[r²SCAN] amorphous In-Ga-Zn-O (In:Ga:Zn = 1:3:6), O atom (bonded to 4 Zn; 2.95 Å from the defect) at an O vacancy holding one H (charge +1; as H on metal; the missing O was bonded to 1 Ga and 2 Zn; nearest metals Ga at 1.8 Å, Zn at 1.9 Å, Zn at 2.3 Å, Zn at 2.6 Å and Ga at 3.3 Å) (remark: not checked against measurements; a learned potential made the glass; without the cell's charged background, about 0.2 eV higher per unit of positive charge; with the core hole its sign may differ): initial-state O 1s binding-energy shift (relative to its element's mean in the defect-free film) = 0.04 eV, initial-state O 1s binding-energy shift (relative to the same atom without the defect) = 0.46 eV
[r2SCAN+rVV10] NH3 adsorbate on a clean wurtzite ZnO(10-10) slab, adsorbed as the whole molecule, 0.75 per square nanometre: shortest bond from adsorbate N to surface Zn = 2.04 Å, shortest hydrogen bond (N-H···O, from the adsorbate's H to the acceptor) = 1.80 Å, largest change in N-H bond length on adsorption = 0.026 Å
[ωB97M-V/C-PCM//B3LYP-D4] aqueous scission of the yttrium–oxygen bond in Y(OH)2(H2O)-OY(OH)2(H2O) (a molecular model for Y2O3) by HF in the presence of H3O⁺, pathway with the new ligand coordinating to the metal first, 3 additional explicit waters, preformed etchant complex at 1 mol/L (remark: this method missed its lab check; rough, as its top isn't a saddle; the metal has fewer neighbors than in many solids, so may react far more easily than its film; the metal may hold too few waters; ωB97M-V's barriers on metals are below measured ones; forms with a further bridge, which can be much lower, were left out): Gibbs energy barrier at 25 °C (largest rise from the reactants or any minimum reached first) = 68.0 kJ/mol, log10 of the Eyring rate per bond in s⁻¹ (25 °C, 1 mol/L of preassociated etchant) = 0.9
[HSE06 on r2SCAN geometries] amorphous In-Ga-Zn-O (In:Ga:Zn = 2:1:1), O atom (bonded to 2 In and 2 Zn; 3.03 Å from the defect) at an O vacancy holding two H (charge +2; as one H on metal and a hydroxyl; the missing O was bonded to 2 In and 2 Zn; nearest metals Zn at 1.9 Å, In at 2.2 Å, In at 2.2 Å, Zn at 2.6 Å and Zn at 3.5 Å) (remark: such values missed their lab check; a learned potential made the glass): quadrupole coupling C_Q of ¹⁷O = 1.28 MHz
[HSE06-D3(BJ) on r2SCAN+rVV10 geometries] one F atom on free-standing monolayer h-BN with a divacancy, where it lands (remark: bonds of the sheet break open): net spin moment = 1 μB, computed gap between the filled and empty levels at Γ (in a periodic sheet of 70 atoms) = 3.00 eV
[r2SCAN+rVV10] SiO2 with an amorphous structure, one CH4 molecule, transition state at a single cell's bottleneck: centre to nearest atom of the empty glass 2.26 Å, ring composition 7 Si and 7 O, shortest guest–glass separation H···O 2.13 Å (remark: a learned potential made the glass): harmonic wavenumber of the guest with the glass held still (highest mode) = 3360 cm-1, harmonic wavenumber of the guest with the glass held still (2nd highest mode) = 3190 cm-1, harmonic wavenumber of the guest with the glass held still (3rd highest mode) = 3180 cm-1, harmonic wavenumber of the guest with the glass held still (4th highest mode) = 3070 cm-1, harmonic wavenumber of the guest with the glass held still (5th highest mode) = 1580 cm-1, harmonic wavenumber of the guest with the glass held still (6th highest mode) = 1550 cm-1
[r2SCAN with HSE06 band edges] rutile (TiO2), nickel on the titanium site, chemical potentials referenced to the elemental phases (remark: not checked against measurements): formation energy with Fermi level in mid gap = 6.95 eV, most stable charge with Fermi level in mid gap = -2 e
[HSE06 ΔSCF on r2SCAN geometries] amorphous Ga-Zn oxide (Ga:Zn = 5:1), Ga atom (neighbours O at 1.85, 1.87 and 1.89 Å; H at 1.54 Å; nearest metal Ga at 3.02 Å; 1.54 Å from the defect) at interstitial H (charge -1; as H on metal; nearest metals Ga at 1.5 Å, Ga at 1.8 Å, Ga at 3.0 Å, Ga at 3.1 Å and Ga at 3.2 Å) (remark: not checked against measurements; a learned potential made the glass; usually not the lowest form at this charge; without the cell's charged background, about 0.2 eV higher per unit of positive charge): core-level Ga 2p binding-energy shift (relative to its element's mean in the defect-free film) = -0.26 eV
[PBE0-D3(BJ)//ωB97X-D3(BJ)] electron-attachment-induced CH2F loss from gas-phase CH2FCF3 giving CF3⁻, parent molecule: 1,1,1,2-tetrafluoroethane (remark: not checked against measurements): thermochemical threshold energy at 0 K = 2.46 eV
[ωB97X-D3(BJ)] the transition state of the gas-phase ligand exchange Ir(acac)(CO)2 + SiCl4 → IrCl(CO)2 + SiCl3OC(CH3)(CHC(CH3)(O)), singlet path, step 1 of 2; acac: acetylacetonate: Si-O distance (bond that the reaction forms) = 1.84 Å, Si-O Mayer bond order (bond that the reaction forms) = 0.67
[harmonic transition-state theory on rev-vdW-DF2] *N(CH3)2 + *O → *CH3NCH2 + *OH on Ru(0001) (remark: this method missed its lab check on barriers): log10 of the forward rate constant in s⁻¹ (200 °C, per site at unit coverages) = -0.6, log10 of the forward rate constant in s⁻¹ (300 °C, per site at unit coverages) = 1.7, log10 of the forward rate constant in s⁻¹ (400 °C, per site at unit coverages) = 3.4, log10 of the backward rate constant in s⁻¹ (300 °C, per site at unit coverages) = 4.5
[HSE06 (partly with r2SCAN force constants) + T-matrix and Boltzmann transport] monoclinic HfO2, indium on the hafnium site, direction-averaged, q = -1, n_def = 1e20 cm⁻³, carrier-phonon scattering not included (remark: the same calculation in r2SCAN missed its lab check on dopants that give free carriers; the defect's scattering is probably a little low; the host's anharmonic force constants fit less well than usual): lattice thermal conductivity at 300 K (free paths limited by boundaries to 20 nm) = 5.20 W/(m K), lattice thermal conductivity at 300 K (free paths limited by boundaries to 100 nm) = 8.04 W/(m K), lattice thermal conductivity at 300 K (free paths limited by boundaries to 1000 nm) = 11.1 W/(m K)
[rev-vdW-DF2] pristine (100) facet of Cu, ordered monolayer of the thiol C10H5F17S (R-SH → RS* + ½ H2, R = 1H,1H,2H,2H-perfluorodecyl), 2.63 molecules/nm², 1 per cell (remark: not checked against measurements; without the metal adatoms that real thiolates bind): reaction energy per molecule (from the uncoated surface and the gas, negative if favourable) = -2.15 eV, reaction energy per area (from the uncoated surface and the gas, negative if favourable) = -5.7 eV/nm²
[r2SCAN+rVV10] a 5-layer stack of WS2 in AbA BcB CbC BcB AbA stacking, sites lettered from the bottom, anions in capitals (remark: not checked against measurements): valence band maximum relative to the vacuum above (at Γ) = -5.282 eV, share of the valence band maximum on layer 1 from the bottom = 5 %, share of the valence band maximum on layer 2 from the bottom = 26 %, share of the valence band maximum on layer 3 from the bottom = 38 %, share of the valence band maximum on layer 4 from the bottom = 26 %, share of the valence band maximum on layer 5 from the bottom = 5 %
[ωB97M-V//ωB97X-D3(BJ)] gas-phase dissociation MoCpH(CO)3⁻ (rearranged) → MoCp(CO)3⁻ + H (remark: not checked against measurements; far from the other functionals): dissociation energy at 0 K = 0.66 eV
[transition-state theory on r2SCAN+rVV10 (no better than guessing on published processes)] clean Ru(0001) versus OH/NH-terminated β-Si3N4(0001) (6.0 and 6.0 nm⁻², respectively), initial uptake of (ethylcyclopentadienyl)(pyrrolyl)ruthenium with no inhibitor, under 10 Pa of precursor (remark: this method missed its lab check on sticking probabilities; first steps on ideal surfaces, not a film's selectivity; the slab has a lower form; this approach missed its lab check on selectivity; uptake on Ru(0001) may be too high): log10 of the uptake rate on Ru(0001) over that on hydroxylated Si3N4 (150 °C) = 11.8, log10 of the uptake rate on Ru(0001) over that on hydroxylated Si3N4 (250 °C) = 9.6, log10 of the uptake rate on Ru(0001) over that on hydroxylated Si3N4 (350 °C) = 8.1
[PBE0-D3(BJ)/SMD//B3LYP-D4] Si–N bond rupture upon HCl attack on the silicon nitride model compound Si(OH)3-NH2 in aqueous media, with 3 additional explicit waters, etchant as a preformed complex at 1 M, direct adduct-free alternative to the lowest pathway located (remark: this method missed its lab check; ωB97M-V's Si-N barriers are far below those from measured etch rates): Gibbs energy barrier at 25 °C (largest rise from the reactants or any minimum reached first) = 62.2 kJ/mol
[r2SCAN ΔSCF] amorphous In-Ga-Zn oxide (In:Ga:Zn = 1:1:2), defect-free, quenched sample 4 (remark: such values missed their lab check; a learned potential made the glass): change in the mean binding-energy difference O 1s less In 3d (relative to crystalline In2O3) = 0.13 eV, change in the mean binding-energy difference O 1s less Ga 2p (relative to crystalline β-Ga2O3) = -0.09 eV, change in the mean binding-energy difference O 1s less Zn 2p (relative to crystalline ZnO) = -0.34 eV
[harmonic transition-state theory on optB88-vdW//rev-vdW-DF2] Co(PF2)(PF3)2* → Co(PF3)2* + PF2* on Al/Co-terminated CoAl(110) (remark: the same calculation in rev-vdW-DF2 missed its lab check on barriers; the program warned about an electronic state; no saddle, as the path falls straight to the products): log10 of the forward rate constant in s⁻¹ (200 °C) = 7.1, log10 of the forward rate constant in s⁻¹ (300 °C) = 8.0, log10 of the forward rate constant in s⁻¹ (400 °C) = 8.7
[scalar-relativistic CCSD(T)] two-atom system of uncharged Ne and Co in free space, b = 0 trajectory on the lowest electronic state found, as a function of relative translational energy (remark: not checked against measurements; less sure, as one determinant describes the pair poorly): distance of closest approach (at 1 eV) = 1.971 Å, distance of closest approach (at 3 eV) = 1.603 Å
[scalar-relativistic CCSD(T)] an isolated pair of neutral Y and W atoms, lowest electronic state found, relative to the separate atoms (remark: not checked against measurements; lacks spin-orbit coupling, which matters here): interaction energy (1.8 Å apart) = 2.315 eV
[RPBE on rescaled PBEsol geometries] Ir (#225), step along [011] on the (100) surface, unreconstructed, monatomic step, from vicinal (5 -1 1), terrace width 6.8 Å (remark: such dipoles came out smaller than the few measured ones): step dipole moment per period (positive if it lowers the work function) = 0.114 D
[ωB97M-V/SMD//B3LYP-D4 with 12 explicit outer waters and a learned potential's vibrations] aqueous conversion of [Zn(HO2)(OH)(H2O)3] (trigonal bipyramidal, singlet, ligand bound by 1 O, protonated at O) to [Zn(HO2)(OH)(H2O)4] (octahedral, singlet, ligand bound by 1 O, protonated at O), balanced by liquid water; ligand, in any protonation state: peroxide (remark: not checked against measurements; unsure by about 10 kJ/mol): standard Gibbs energy change at 25 °C = 8.0 kJ/mol
[r2SCAN-D4//ωB97X-D3(BJ)] gaseous Si(NMe2)(OEt), name: (dimethylamido)(ethoxo)silicon (remark: not checked against measurements): vertical ionization energy = 8.22 eV, adiabatic ionization energy = 7.68 eV
[HSE06 on r2SCAN geometries] amorphous InGaZnO4 of low density (4.75 g/cm³), O atom (bonded to 1 In, 1 Ga and 1 Zn at 1.83 to 2.06 Å), defect-free, quenched sample 7 (remark: such values missed their lab check; a learned potential made the glass; the sign means little, as η is near 1): quadrupole coupling C_Q of ¹⁷O = 5.57 MHz
[scalar-relativistic r2SCAN] an isolated pair of neutral Nb and Pd atoms, lowest electronic state found, classical scattering by the repulsive part of the potential, Nb striking Pd at rest, by laboratory energy (remark: not checked against measurements): nuclear stopping cross section (at 187 eV) = 426 eV Å², nuclear stopping cross section (at 562 eV) = 849 eV Å², nuclear stopping cross section (at 1873 eV) = 1660 eV Å², nuclear stopping cross section (at 5619 eV) = 2670 eV Å²
[optB88-vdW//r2SCAN+rVV10] clean (100)-oriented TiN surface, reaction Hthd → C11H19O2* + H* (by C-H scission, with the H going to the surface's N; Hthd = 2,2,6,6-tetramethyl-3,5-heptanedione (enol)), simulation cell cross-section 1.78 nm² (remark: r2SCAN+rVV10 missed its lab check on barriers): activation barrier (from the adsorbed state) = 2.04 eV, transition-state energy (relative to the separated reactants) = -0.12 eV
[r2SCAN+rVV10 on rescaled rev-vdW-DF2 geometries] Nb in place of one Si atom 0.5 Å below the Si-terminated tetragonal MoSi2(112) surface, Nb relaxes off the site (remark: the same calculation in rev-vdW-DF2 missed its lab check on pure metals): substitution energy (Nb taken from solid Nb, Si returned to solid Si) = 0.99 eV, segregation energy (from the like site 4.4 Å deep, negative if this site is favored) = -0.68 eV
[r²SCAN] fluorine impurity at the CSL Σ3 (112)[1-10] symmetric tilt boundary in face-centred cubic rhodium, most energetically favourable site, 1 impurity atom per 0.71 nm²: shortest F-Rh distance from the solute = 2.13 Å, Bader charge of the F solute = -0.67 e, Voronoi volume of the F solute = 15.1 Å³
[PBE0-D3(BJ)//ωB97X-D3(BJ)] Ni(NH2)⁺ + Cl + 2e⁻ channel in electron ionization of gaseous NiCl(NH2) (remark: not checked against measurements): thermochemical threshold energy at 0 K = 11.78 eV
[ωB97M-V//ωB97X-D3(BJ)] the gas-phase dissociation PH2Et⁺ → PHEt⁺ (rearranged) + H (remark: not checked against measurements): dissociation energy at 0 K = 2.46 eV
[PBEsol on r2SCAN+rVV10 geometries] perovskite SrTiO3 with 1 substitutional W_Ti and 1 V_Sr in 4 formula units, zero-stress geometry in P1, lowest-energy atomic arrangement found, axes chosen so that apc ≤ bpc ≤ cpc (remark: this method missed its lab check): optical permittivity along a = 6.22, optical permittivity along b = 6.18, optical permittivity along c = 5.97